Crystal, Symmetry, Theory, Result
Ge4 La1 Ni6, P-6m2, r2SCAN meta-GGA, stiffness matrix element C11 229 GPa; stiffness matrix element C12 131 GPa; stiffness matrix element C13 108 GPa; stiffness matrix element C33 244 GPa; stiffness matrix element C44 60.0 GPa
In1 Mg5 Sc2, Amm2, r2SCAN meta-GGA, stiffness matrix element C11 107 GPa; stiffness matrix element C12 20.7 GPa; stiffness matrix element C13 24.2 GPa; stiffness matrix element C22 106 GPa; stiffness matrix element C23 29.5 GPa; stiffness matrix element C33 93.7 GPa